Relaxed structures from a DFT study of C on Se's site beside C on Se's site in the same plane in free-standing monolayer 2H-WSe2

They can include metastable forms and reference structures, such as a clean host or a free molecule. Learned potentials proposed many of the starting structures, and made any amorphous part.

A slab (C2Se70W36, charge -2), relaxed in HSE06:
108
Lattice="19.7233 0 0 -9.8616 17.0809 0 0 0 19" pbc="T T F"
Se 0.038 1.873 7.649
Se -1.646 4.789 7.65
Se 3.321 1.895 7.928
Se 16.417 1.887 7.938
Se 1.648 4.747 7.913
Se 0.015 7.622 7.927
Se 6.587 1.896 8.005
Se 9.859 1.898 8.027
Se 13.128 1.885 7.991
Se 4.939 4.748 7.998
Se 8.22 4.746 8.032
Se 11.504 4.742 8.021
Se 14.791 4.735 7.962
Se -3.291 7.604 7.958
Se 3.294 7.596 7.998
Se 6.576 7.592 8.033
Se 9.858 7.589 8.036
Se 13.142 7.591 8.004
Se -4.93 10.445 8.002
Se 4.933 10.439 8.032
Se 8.214 10.436 8.036
Se 11.505 10.438 8.028
Se -1.64 10.456 7.984
Se 1.649 10.451 8.005
Se -6.568 13.282 8.002
Se -3.282 13.288 8.013
Se 0.003 13.29 8.019
Se 3.286 13.282 8.027
Se 6.572 13.285 8.021
Se 9.859 13.278 8.004
Se -8.209 16.122 7.958
Se -4.914 16.126 7.985
Se -1.638 16.132 8.019
Se 1.636 16.127 8.023
Se 4.91 16.12 7.991
Se 8.21 16.136 7.964
W -0.002 0.157 9.542
W 1.545 2.782 9.509
W -1.53 2.912 9.476
W -3.155 5.614 9.541
W -0.105 5.641 9.508
W 3.29 0.015 9.609
W 16.431 0.009 9.617
W 4.924 2.848 9.64
W 14.798 2.838 9.616
W 3.261 5.678 9.625
W -1.629 8.536 9.608
W 1.641 8.534 9.64
W 14.792 8.538 9.645
W 11.502 14.233 9.646
W 6.569 -0.001 9.667
W 9.86 0 9.685
W 13.152 0.001 9.668
W 8.212 2.843 9.686
W 11.515 2.841 9.678
W 6.564 5.688 9.684
W 9.868 5.688 9.692
W 13.172 5.691 9.654
W 4.921 8.534 9.684
W 8.216 8.539 9.698
W 11.512 8.535 9.684
W -6.564 11.393 9.675
W -3.282 11.382 9.664
W -0.003 11.383 9.667
W 3.282 11.384 9.685
W 6.572 11.395 9.692
W 9.861 11.395 9.684
W -4.933 14.242 9.664
W -1.642 14.235 9.679
W 1.643 14.233 9.685
W 4.931 14.246 9.678
W 8.228 14.254 9.654
C -0.04 1.95 10.444
C -1.619 4.684 10.441
Se 3.187 1.926 11.246
Se 16.564 1.971 11.194
Se 1.496 4.66 11.215
Se -3.241 7.506 11.242
Se -0.026 7.491 11.246
Se -8.269 16.214 11.243
Se 6.542 1.897 11.329
Se 9.866 1.9 11.343
Se 13.188 1.906 11.321
Se 4.879 4.729 11.31
Se 8.21 4.741 11.347
Se 11.543 4.742 11.335
Se 14.906 4.729 11.263
Se 3.247 7.555 11.31
Se 6.56 7.583 11.35
Se 13.181 7.579 11.323
Se -4.915 10.42 11.325
Se -1.642 10.399 11.31
Se 1.627 10.41 11.329
Se 4.924 10.433 11.347
Se 11.516 10.444 11.337
Se -6.582 13.307 11.326
Se -3.294 13.281 11.327
Se -0.004 13.274 11.338
Se 3.292 13.287 11.343
Se 6.591 13.318 11.335
Se 9.867 13.318 11.324
Se -1.655 16.133 11.338
Se 1.652 16.136 11.34
Se -4.964 16.153 11.31
Se 4.957 16.161 11.321
Se 8.262 16.237 11.263
Se 9.871 7.588 11.351
Se 8.22 10.447 11.351

A slab (C2Se70W36, charge -2, net moment 2 μB), relaxed in HSE06:
108
Lattice="19.7233 0 0 -9.8616 17.0809 0 0 0 19" pbc="T T F"
Se 0.017 1.884 7.662
Se -1.647 4.766 7.663
Se 3.317 1.892 7.917
Se 16.421 1.889 7.886
Se 14.773 4.745 7.93
Se 1.66 4.754 7.886
Se -3.295 7.607 7.932
Se 0.01 7.62 7.917
Se -8.209 16.118 7.933
Se 8.208 16.115 7.93
Se 6.585 1.898 7.996
Se 9.861 1.899 8.013
Se 13.138 1.891 7.973
Se 4.935 4.749 7.986
Se 8.217 4.745 8.021
Se 11.497 4.741 8.003
Se 3.294 7.593 7.986
Se 6.574 7.591 8.023
Se 9.856 7.589 8.023
Se 13.139 7.593 7.991
Se -4.932 10.444 7.989
Se 1.649 10.447 7.995
Se 4.931 10.437 8.02
Se 8.213 10.434 8.023
Se 11.503 10.436 8.012
Se -1.641 10.457 7.971
Se -6.57 13.28 7.989
Se -3.282 13.288 7.998
Se 0.005 13.291 8.005
Se 3.288 13.284 8.013
Se 6.568 13.28 8.002
Se 9.859 13.276 7.991
Se -4.913 16.124 7.972
Se -1.636 16.133 8.006
Se 1.641 16.13 8.007
Se 4.92 16.126 7.972
W -1.56 2.895 9.428
W -0.01 0.118 9.52
W 1.549 2.794 9.492
W -3.191 5.626 9.518
W -0.093 5.638 9.493
W 3.285 0.008 9.595
W 13.16 0.006 9.649
W 16.446 0.022 9.588
W 4.916 2.845 9.629
W 14.818 2.844 9.588
W 3.261 5.679 9.618
W 13.164 5.689 9.636
W -4.923 8.533 9.63
W -1.638 8.534 9.594
W 1.635 8.528 9.628
W -3.283 11.383 9.649
W -8.221 14.243 9.63
W -4.932 14.239 9.649
W 8.222 14.249 9.635
W 6.57 -0.001 9.654
W 9.864 0.001 9.671
W 8.214 2.843 9.673
W 11.52 2.843 9.66
W 6.561 5.687 9.674
W 9.866 5.688 9.679
W 4.919 8.532 9.673
W 8.215 8.538 9.686
W 11.51 8.538 9.67
W -6.568 11.39 9.661
W -0.003 11.383 9.654
W 3.282 11.385 9.673
W 6.572 11.394 9.679
W 9.862 11.393 9.67
W -1.642 14.234 9.664
W 1.645 14.236 9.67
W 4.936 14.248 9.66
C -0.035 1.939 10.424
C -1.626 4.695 10.423
Se 3.179 1.916 11.232
Se 16.58 1.981 11.203
Se 1.502 4.663 11.195
Se 14.9 4.737 11.239
Se -3.242 7.501 11.234
Se -0.037 7.489 11.231
Se -8.274 16.215 11.234
Se 8.265 16.227 11.239
Se 6.54 1.897 11.314
Se 9.873 1.901 11.328
Se 13.208 1.914 11.296
Se 4.877 4.728 11.303
Se 8.21 4.739 11.335
Se 11.541 4.74 11.321
Se 3.246 7.554 11.303
Se 6.559 7.582 11.338
Se 9.871 7.588 11.338
Se 13.18 7.576 11.306
Se -4.917 10.418 11.309
Se -1.644 10.399 11.295
Se 1.626 10.409 11.314
Se 4.922 10.434 11.335
Se 8.22 10.448 11.338
Se 11.514 10.443 11.327
Se -6.585 13.307 11.309
Se -3.294 13.281 11.314
Se -0.002 13.276 11.323
Se 3.295 13.293 11.327
Se 6.589 13.318 11.32
Se 9.864 13.319 11.306
Se -1.652 16.134 11.324
Se 1.661 16.142 11.323
Se -4.965 16.15 11.295
Se 4.974 16.174 11.296

A slab (C2Se70W36, charge +1, net moment 1 μB), relaxed in HSE06:
108
Lattice="19.7233 0 0 -9.8616 17.0809 0 0 0 19" pbc="T T F"
Se 0.017 1.872 7.69
Se -1.658 4.773 7.69
Se 16.374 1.862 7.812
Se 1.683 4.767 7.834
Se 3.351 1.874 7.863
Se 13.118 1.888 7.934
Se 14.744 4.741 7.878
Se 4.946 4.752 7.947
Se -3.307 7.629 7.892
Se 3.301 7.602 7.947
Se 0.011 7.659 7.863
Se -1.645 10.472 7.933
Se -8.195 16.096 7.891
Se -4.902 16.114 7.933
Se 4.906 16.11 7.934
Se 8.191 16.092 7.878
Se 6.597 1.897 7.956
Se 9.857 1.899 7.969
Se 8.219 4.749 7.979
Se 11.484 4.747 7.964
Se 6.578 7.594 7.985
Se 9.855 7.594 7.985
Se 13.136 7.597 7.959
Se 4.935 10.438 7.979
Se 8.217 10.432 7.985
Se 11.5 10.436 7.978
Se -4.939 10.451 7.955
Se 1.654 10.458 7.957
Se -6.568 13.272 7.955
Se -3.283 13.288 7.96
Se 0.004 13.295 7.962
Se 3.286 13.281 7.969
Se 6.565 13.266 7.964
Se 9.859 13.271 7.959
Se -1.634 16.131 7.962
Se 1.633 16.126 7.961
W 1.636 2.828 9.45
W 18.074 2.845 9.381
W -0.019 5.697 9.45
W -0.016 0.029 9.477
W 16.444 0.024 9.541
W 14.817 2.843 9.541
W -3.271 5.665 9.477
W 3.293 0.004 9.559
W 9.863 0.002 9.631
W 13.149 0 9.607
W 4.917 2.839 9.587
W 8.218 2.848 9.635
W 11.508 2.848 9.622
W 3.262 5.68 9.579
W 6.566 5.687 9.636
W 9.86 5.694 9.644
W 13.159 5.68 9.599
W -4.917 8.539 9.598
W -1.638 8.544 9.559
W 1.63 8.533 9.587
W 4.92 8.537 9.636
W 11.507 8.538 9.639
W -6.573 11.389 9.631
W -3.288 11.386 9.615
W -0.002 11.391 9.616
W 3.288 11.387 9.635
W 6.574 11.386 9.644
W 9.86 11.39 9.639
W -8.212 14.247 9.598
W -4.933 14.234 9.615
W -1.642 14.236 9.627
W 1.646 14.235 9.631
W 4.933 14.236 9.622
W 8.211 14.25 9.599
W -3.285 17.078 9.615
W 8.217 8.54 9.652
C 0 1.94 10.196
C -1.608 4.725 10.196
Se 3.209 1.901 11.202
Se 16.545 1.961 11.169
Se 1.523 4.675 11.165
Se 14.875 4.727 11.208
Se -3.244 7.52 11.202
Se -0.037 7.523 11.203
Se -8.258 16.206 11.202
Se 8.243 16.213 11.208
Se 6.549 1.897 11.275
Se 9.869 1.899 11.294
Se 13.194 1.91 11.251
Se 4.885 4.729 11.265
Se 8.211 4.74 11.304
Se 11.529 4.741 11.286
Se 3.25 7.56 11.265
Se 6.56 7.583 11.304
Se 9.868 7.59 11.31
Se 13.177 7.575 11.273
Se -4.92 10.424 11.281
Se -1.644 10.414 11.261
Se 1.63 10.417 11.275
Se 4.923 10.435 11.304
Se 8.22 10.445 11.31
Se 11.511 10.442 11.3
Se -6.581 13.302 11.281
Se -3.291 13.283 11.282
Se -0.001 13.281 11.289
Se 3.292 13.291 11.294
Se 6.583 13.308 11.287
Se 9.861 13.318 11.273
Se -4.953 16.145 11.261
Se -1.648 16.134 11.289
Se 1.655 16.139 11.288
Se 4.964 16.166 11.251

A slab (C2Se70W36), relaxed in HSE06:
108
Lattice="19.7233 0 0 -9.8616 17.0809 0 0 0 19" pbc="T T F"
Se 0.024 1.87 7.681
Se -1.656 4.779 7.681
Se 1.686 4.769 7.832
Se 3.344 1.879 7.88
Se 16.385 1.868 7.851
Se 14.755 4.736 7.904
Se -3.303 7.636 7.896
Se 0.013 7.65 7.88
Se -1.641 10.473 7.943
Se -8.186 16.095 7.896
Se -4.899 16.116 7.943
Se 8.192 16.103 7.904
Se 6.597 1.897 7.967
Se 9.858 1.898 7.987
Se 13.119 1.885 7.95
Se 4.944 4.749 7.961
Se 8.218 4.748 7.996
Se 11.489 4.743 7.979
Se 3.298 7.6 7.961
Se 6.576 7.592 7.997
Se 9.856 7.59 8
Se 13.138 7.593 7.971
Se 4.934 10.436 7.996
Se 8.215 10.433 8
Se 11.5 10.435 7.988
Se -4.937 10.452 7.965
Se 1.654 10.458 7.966
Se -6.565 13.272 7.965
Se -3.279 13.29 7.968
Se 0.006 13.295 7.978
Se 3.286 13.282 7.987
Se 6.565 13.271 7.979
Se 9.858 13.275 7.971
Se -1.632 16.132 7.978
Se 1.636 16.127 7.98
Se 4.905 16.112 7.95
W 1.61 2.833 9.449
W -1.603 2.87 9.394
W -0.028 5.671 9.449
W 0.007 0.048 9.487
W -3.242 5.675 9.487
W 6.576 0 9.627
W 9.864 0 9.647
W 13.151 0.001 9.626
W 16.433 0.019 9.563
W 4.923 2.836 9.598
W 8.215 2.845 9.65
W 11.511 2.846 9.639
W 14.808 2.834 9.563
W 3.255 5.675 9.587
W 6.563 5.689 9.65
W 13.161 5.679 9.613
W -4.916 8.54 9.605
W -1.643 8.547 9.565
W 1.63 8.539 9.598
W 4.922 8.532 9.65
W 11.51 8.538 9.649
W -6.572 11.388 9.639
W -3.285 11.389 9.624
W 0.001 11.388 9.627
W 3.285 11.385 9.65
W 9.862 11.392 9.649
W -8.211 14.246 9.605
W -4.928 14.235 9.624
W -1.642 14.235 9.639
W 1.645 14.236 9.647
W 4.933 14.239 9.639
W 8.212 14.251 9.613
W -6.569 17.078 9.565
W 9.864 5.69 9.658
W 8.215 8.538 9.665
W 6.573 11.39 9.658
C -0.01 1.923 10.241
C -1.626 4.723 10.241
Se 3.196 1.905 11.197
Se 16.555 1.966 11.169
Se 1.514 4.669 11.171
Se 14.886 4.73 11.214
Se -3.242 7.528 11.213
Se -0.04 7.509 11.197
Se -8.25 16.202 11.213
Se 8.252 16.22 11.214
Se 6.546 1.896 11.29
Se 9.868 1.899 11.308
Se 13.191 1.908 11.274
Se 4.879 4.725 11.274
Se 8.209 4.74 11.314
Se 11.534 4.741 11.301
Se 3.245 7.556 11.273
Se 6.559 7.582 11.318
Se 9.87 7.589 11.319
Se 13.182 7.576 11.282
Se -4.918 10.425 11.287
Se -1.643 10.412 11.269
Se 1.628 10.415 11.29
Se 4.923 10.432 11.314
Se 8.221 10.446 11.319
Se 11.513 10.442 11.309
Se -6.579 13.303 11.287
Se -3.291 13.283 11.292
Se -0.002 13.278 11.301
Se 3.292 13.29 11.308
Se 6.586 13.311 11.301
Se 9.865 13.321 11.282
Se -4.953 16.145 11.269
Se -1.65 16.133 11.301
Se 1.655 16.138 11.304
Se 4.961 16.163 11.274

A slab (C2Se70W36, charge -1, net moment 1 μB), relaxed in HSE06:
108
Lattice="19.7233 0 0 -9.8616 17.0809 0 0 0 19" pbc="T T F"
Se 0.029 1.874 7.665
Se -1.65 4.781 7.665
Se 3.332 1.885 7.903
Se 16.403 1.878 7.895
Se 14.777 4.735 7.932
Se 1.662 4.755 7.874
Se -3.295 7.618 7.927
Se 0.011 7.637 7.903
Se -8.199 16.111 7.927
Se 8.202 16.123 7.932
Se 6.591 1.897 7.986
Se 9.858 1.899 8.007
Se 13.123 1.885 7.97
Se 4.938 4.748 7.98
Se 8.218 4.747 8.015
Se 11.498 4.743 8.001
Se 3.294 7.595 7.98
Se 6.575 7.592 8.016
Se 9.857 7.59 8.019
Se 13.142 7.591 7.988
Se -4.934 10.447 7.985
Se 4.933 10.437 8.015
Se 8.215 10.435 8.019
Se 11.502 10.436 8.009
Se -1.641 10.465 7.963
Se 1.651 10.453 7.986
Se -6.568 13.278 7.985
Se -3.281 13.288 7.99
Se 0.004 13.292 7.998
Se 3.286 13.281 8.007
Se 6.57 13.279 8.001
Se 9.858 13.279 7.988
Se -4.906 16.12 7.963
Se -1.635 16.132 7.998
Se 1.636 16.127 8
Se 4.907 16.116 7.969
W -1.561 2.894 9.436
W 0.002 0.108 9.513
W 1.575 2.803 9.479
W -3.193 5.641 9.513
W -0.072 5.656 9.478
W 3.292 0.005 9.586
W 6.572 -0.001 9.646
W 13.151 0.001 9.645
W 16.432 0.013 9.588
W 4.921 2.841 9.619
W 14.802 2.837 9.588
W 3.25 5.672 9.607
W 13.172 5.684 9.633
W -4.921 8.535 9.625
W -1.637 8.542 9.586
W 1.634 8.534 9.619
W -3.283 11.385 9.643
W -0.001 11.385 9.646
W -8.218 14.244 9.625
W -4.93 14.238 9.643
W 8.222 14.258 9.633
W 9.862 0 9.665
W 8.213 2.844 9.667
W 11.513 2.843 9.658
W 6.562 5.689 9.667
W 9.867 5.689 9.675
W 4.921 8.531 9.667
W 8.215 8.538 9.682
W 11.512 8.537 9.667
W -6.569 11.39 9.657
W 3.283 11.384 9.667
W 6.573 11.393 9.675
W 9.862 11.394 9.667
W -1.643 14.234 9.658
W 1.644 14.234 9.665
W 4.932 14.242 9.657
C -0.026 1.946 10.372
C -1.616 4.698 10.372
Se 3.191 1.912 11.221
Se 16.556 1.967 11.177
Se 1.498 4.66 11.192
Se 14.902 4.728 11.238
Se -3.238 7.513 11.228
Se -0.035 7.5 11.221
Se -8.261 16.213 11.228
Se 8.258 16.234 11.238
Se 6.543 1.897 11.308
Se 9.867 1.9 11.325
Se 13.189 1.906 11.296
Se 4.876 4.725 11.292
Se 8.209 4.74 11.33
Se 11.54 4.742 11.317
Se 3.243 7.553 11.292
Se 6.558 7.582 11.334
Se 9.871 7.589 11.335
Se 13.183 7.576 11.303
Se -4.916 10.421 11.305
Se -1.643 10.405 11.289
Se 1.627 10.411 11.308
Se 4.923 10.432 11.33
Se 8.22 10.447 11.335
Se 11.514 10.443 11.324
Se -6.582 13.306 11.305
Se -3.293 13.282 11.31
Se -0.003 13.276 11.319
Se 3.292 13.288 11.324
Se 6.59 13.316 11.317
Se 9.866 13.322 11.303
Se -4.959 16.149 11.289
Se -1.653 16.133 11.319
Se 1.653 16.137 11.321
Se 4.958 16.162 11.296

A slab (C2Se70W36, charge +1, net moment 1 μB), relaxed in rev-vdW-DF2:
108
Lattice="19.8263 0 0 -9.9132 17.1701 0 0 0 19" pbc="T T F"
Se 0.019 1.885 7.654
Se -1.662 4.798 7.654
Se 16.473 1.879 7.835
Se 1.685 4.788 7.829
Se 3.358 1.888 7.87
Se 13.19 1.895 7.933
Se 4.967 4.776 7.945
Se 14.835 4.764 7.888
Se 3.315 7.637 7.945
Se -3.319 7.665 7.89
Se 0.009 7.688 7.87
Se -1.651 10.524 7.929
Se -8.239 16.186 7.889
Se -4.929 16.202 7.929
Se 4.932 16.198 7.933
Se 8.239 16.19 7.889
Se 6.628 1.906 7.953
Se 9.909 1.91 7.969
Se 8.262 4.772 7.978
Se 11.548 4.768 7.964
Se 6.609 7.631 7.982
Se 9.907 7.633 7.983
Se 13.208 7.633 7.957
Se -4.963 10.506 7.952
Se 1.66 10.511 7.953
Se 4.959 10.492 7.978
Se 8.259 10.487 7.983
Se 11.56 10.49 7.974
Se -6.601 13.343 7.952
Se 3.304 13.35 7.969
Se 6.599 13.34 7.964
Se 9.91 13.346 7.957
Se -3.3 13.357 7.955
Se 0.005 13.364 7.961
Se -1.641 16.215 7.961
Se 1.643 16.211 7.962
W -1.613 2.885 9.404
W -0.003 0.064 9.5
W 1.615 2.84 9.466
W -3.251 5.689 9.5
W -0.037 5.701 9.466
W 9.914 0.003 9.65
W 13.218 0 9.629
W 16.523 0.018 9.566
W 4.946 2.854 9.605
W 11.572 2.858 9.642
W 14.886 2.854 9.566
W 3.269 5.703 9.596
W 13.231 5.709 9.618
W -4.94 8.583 9.614
W -1.652 8.59 9.576
W 1.641 8.579 9.605
W -6.608 11.448 9.647
W -3.301 11.446 9.631
W -0.002 11.45 9.633
W -8.254 14.324 9.614
W -4.956 14.312 9.631
W -1.652 14.309 9.644
W 1.655 14.308 9.65
W 4.957 14.315 9.642
W 8.255 14.328 9.618
W -6.605 17.168 9.576
W -3.302 17.167 9.633
W 8.257 2.86 9.654
W 6.599 5.716 9.654
W 9.913 5.723 9.662
W 4.945 8.58 9.654
W 8.258 8.583 9.669
W 11.569 8.582 9.655
W 3.301 11.445 9.654
W 6.609 11.447 9.662
W 9.912 11.451 9.655
C -0.009 1.949 10.275
C -1.621 4.742 10.275
Se 3.216 1.914 11.23
Se 16.64 1.976 11.195
Se 1.519 4.692 11.203
Se 14.962 4.754 11.243
Se -3.259 7.559 11.242
Se -0.039 7.552 11.23
Se -8.301 16.292 11.242
Se 8.294 16.305 11.243
Se 6.58 1.905 11.315
Se 9.92 1.91 11.333
Se 13.262 1.917 11.297
Se 4.906 4.753 11.302
Se 8.253 4.764 11.34
Se 11.591 4.765 11.324
Se 3.264 7.595 11.302
Se 6.592 7.621 11.341
Se 9.92 7.63 11.346
Se 13.25 7.614 11.308
Se -4.944 10.48 11.315
Se -1.651 10.467 11.299
Se 1.636 10.469 11.315
Se 4.948 10.489 11.34
Se 8.264 10.5 11.346
Se 11.571 10.496 11.336
Se -6.614 13.372 11.315
Se -3.309 13.352 11.319
Se -0.002 13.35 11.327
Se 3.31 13.359 11.333
Se 6.618 13.38 11.324
Se 9.915 13.391 11.308
Se -4.979 16.231 11.299
Se -1.657 16.217 11.327
Se 1.662 16.222 11.327
Se 4.987 16.25 11.297

A slab (C2Se70W36), relaxed in rev-vdW-DF2:
108
Lattice="19.8263 0 0 -9.9132 17.1701 0 0 0 19" pbc="T T F"
Se 0.022 1.883 7.654
Se -1.663 4.8 7.652
Se 16.478 1.882 7.849
Se 1.688 4.79 7.829
Se 3.356 1.89 7.876
Se 13.189 1.895 7.94
Se 14.838 4.76 7.899
Se -3.317 7.669 7.895
Se 0.011 7.685 7.875
Se -1.651 10.526 7.933
Se -8.235 16.187 7.896
Se -4.927 16.201 7.934
Se 4.931 16.198 7.94
Se 8.237 16.193 7.9
Se 6.63 1.906 7.957
Se 9.91 1.908 7.976
Se 4.967 4.773 7.95
Se 8.26 4.772 7.985
Se 11.55 4.767 7.97
Se 3.313 7.639 7.95
Se 6.61 7.632 7.987
Se 9.908 7.63 7.99
Se 13.209 7.632 7.962
Se -4.962 10.506 7.957
Se 1.662 10.512 7.957
Se 4.959 10.491 7.985
Se 8.258 10.489 7.99
Se 11.561 10.49 7.979
Se -6.601 13.344 7.957
Se 6.599 13.343 7.97
Se 9.909 13.347 7.962
Se -3.297 13.359 7.959
Se 0.006 13.364 7.967
Se 3.303 13.351 7.976
Se -1.641 16.217 7.967
Se 1.645 16.212 7.969
W -1.598 2.894 9.409
W 0.002 0.067 9.506
W 1.608 2.843 9.465
W -3.245 5.691 9.505
W -0.039 5.694 9.464
W 6.61 0 9.637
W 13.22 0.001 9.636
W 16.517 0.018 9.575
W 14.883 2.849 9.574
W 4.949 2.851 9.609
W 11.571 2.86 9.648
W 3.272 5.705 9.597
W 13.231 5.709 9.624
W -4.942 8.584 9.617
W -1.65 8.593 9.578
W 1.639 8.583 9.608
W -3.301 11.449 9.635
W 0 11.448 9.637
W -8.255 14.322 9.618
W -4.954 14.31 9.635
W -1.65 14.31 9.648
W 4.958 14.315 9.648
W 8.255 14.327 9.624
W -6.601 17.168 9.579
W 9.915 0 9.656
W 8.258 2.86 9.659
W 6.596 5.718 9.659
W 9.916 5.72 9.667
W 4.946 8.577 9.659
W 8.258 8.583 9.673
W 11.57 8.583 9.659
W -6.606 11.448 9.65
W 3.301 11.445 9.659
W 6.607 11.451 9.667
W 9.914 11.452 9.659
W 1.654 14.31 9.656
C -0.008 1.941 10.285
C -1.628 4.746 10.286
Se 3.212 1.916 11.228
Se 16.645 1.979 11.194
Se 1.521 4.694 11.201
Se 14.965 4.754 11.245
Se -0.039 7.546 11.227
Se -3.257 7.564 11.243
Se -8.295 16.291 11.244
Se 8.294 16.306 11.246
Se 6.581 1.906 11.32
Se 9.919 1.909 11.336
Se 13.259 1.917 11.304
Se 4.904 4.75 11.303
Se 8.252 4.765 11.342
Se 11.593 4.765 11.33
Se 3.262 7.596 11.303
Se 6.593 7.622 11.345
Se 9.921 7.629 11.347
Se 13.25 7.615 11.312
Se -4.943 10.48 11.317
Se -1.651 10.468 11.301
Se 1.636 10.47 11.319
Se 4.948 10.487 11.342
Se 8.263 10.501 11.348
Se 11.573 10.497 11.338
Se -0.002 13.348 11.329
Se -6.613 13.373 11.317
Se -3.307 13.353 11.322
Se 3.308 13.359 11.336
Se 6.618 13.381 11.33
Se 9.916 13.391 11.313
Se -4.977 16.23 11.301
Se -1.658 16.218 11.329
Se 1.663 16.223 11.332
Se 4.985 16.247 11.304

A slab (C2Se70W36, charge -1, net moment 1 μB), relaxed in rev-vdW-DF2:
108
Lattice="19.8263 0 0 -9.9132 17.1701 0 0 0 19" pbc="T T F"
Se 0.029 1.883 7.64
Se -1.659 4.806 7.641
Se 3.348 1.896 7.891
Se 16.493 1.891 7.884
Se 1.67 4.78 7.864
Se 14.853 4.761 7.92
Se -3.312 7.656 7.916
Se 0.012 7.675 7.891
Se -1.65 10.519 7.949
Se -8.243 16.196 7.916
Se -4.933 16.205 7.948
Se 8.245 16.207 7.921
Se 6.626 1.906 7.972
Se 9.91 1.908 7.992
Se 13.194 1.895 7.956
Se 4.963 4.772 7.966
Se 8.26 4.771 8.001
Se 11.557 4.767 7.987
Se 3.31 7.636 7.967
Se 6.609 7.631 8.002
Se 9.909 7.629 8.005
Se 13.211 7.631 7.974
Se -4.959 10.502 7.971
Se 1.659 10.509 7.972
Se 4.958 10.491 8.001
Se 8.257 10.49 8.005
Se 11.563 10.491 7.995
Se -6.602 13.347 7.971
Se 6.602 13.349 7.987
Se 9.909 13.349 7.974
Se -3.298 13.358 7.976
Se 0.005 13.362 7.983
Se 3.303 13.351 7.993
Se -1.643 16.216 7.983
Se 1.645 16.212 7.986
Se 4.934 16.202 7.956
W -1.565 2.91 9.444
W 0.001 0.112 9.522
W 1.58 2.817 9.487
W -3.208 5.667 9.522
W -0.074 5.684 9.487
W 3.311 0.006 9.593
W 16.518 0.014 9.595
W 4.947 2.855 9.625
W 14.88 2.852 9.595
W 3.269 5.703 9.613
W 13.238 5.713 9.64
W -4.947 8.582 9.632
W -1.644 8.588 9.593
W 1.641 8.581 9.625
W -3.3 11.445 9.649
W -8.259 14.318 9.632
W -4.955 14.313 9.649
W 8.262 14.33 9.64
W 6.607 -0.001 9.652
W 9.914 0 9.671
W 13.22 0.001 9.652
W 8.256 2.858 9.673
W 11.573 2.857 9.664
W 6.595 5.717 9.673
W 9.917 5.718 9.681
W 4.945 8.577 9.673
W 8.258 8.583 9.687
W 11.572 8.581 9.673
W -0.002 11.446 9.652
W 3.299 11.444 9.673
W -6.602 11.45 9.663
W 6.606 11.453 9.681
W 9.913 11.455 9.673
W -1.65 14.309 9.664
W 1.652 14.309 9.671
W 4.957 14.318 9.664
C -0.025 1.952 10.384
C -1.626 4.724 10.381
Se 3.207 1.924 11.247
Se 16.649 1.981 11.203
Se 1.507 4.685 11.217
Se -0.035 7.539 11.247
Se 6.578 1.906 11.334
Se 13.259 1.917 11.322
Se 4.902 4.75 11.318
Se 11.599 4.765 11.343
Se 14.977 4.754 11.264
Se -3.255 7.553 11.252
Se 3.26 7.593 11.318
Se 13.252 7.616 11.328
Se -4.941 10.477 11.332
Se -1.651 10.461 11.316
Se 1.635 10.467 11.335
Se 11.574 10.498 11.348
Se -0.003 13.346 11.344
Se -6.615 13.376 11.331
Se -3.309 13.352 11.335
Se 3.308 13.358 11.35
Se 6.622 13.385 11.343
Se 9.917 13.392 11.328
Se -4.984 16.233 11.316
Se -1.661 16.218 11.344
Se 1.662 16.222 11.346
Se 4.985 16.248 11.323
Se -8.304 16.298 11.252
Se 8.301 16.317 11.263
Se 9.918 1.909 11.35
Se 8.251 4.765 11.355
Se 6.592 7.621 11.359
Se 9.922 7.628 11.36
Se 4.948 10.487 11.356
Se 8.263 10.502 11.36
